{"compound": "scandium(III) telluride", "space_group": "R-3", "method": "r2SCAN+rVV10", "mean Bader charge (Sc) [e]": 1.69, "mean Bader charge (Te) [e]": -1.12}